First-principles data

We ran PBEsol on the Ba-Eu-Y compound BaEu$_{4}$Y (No. 123) and found that its net magnetization is 5.01 μ_B/atom.

When the Ta-Fe-Ir compound TaFeIr$_{2}$ (No. 119) is calculated with HSE06 (remark: not the ground state), the N(E) within ~0.2 eV of E$_{F}$ is 0.265 states/eV per atom, the spin polarization near the Fermi level is -12.87 % and the maximum local spin moment is 3.424 μB.

We ran PBEsol on MgZnS$_{2}$ (magnesium zinc sulfide) (No. 33) ((001) biaxial strain, ε = +0.5%) and found that its strain energy E$_{s}$ is 0.374 meV per atom and its mean biaxial stress (tension positive) is 0.572 GPa.

We ran PBEsol on Sr$_{4}$Sb$_{2}$O (No. 107) (+1% axial strain in the [001] direction) and found that its calculated E$_{gap}$ is 0.92 eV.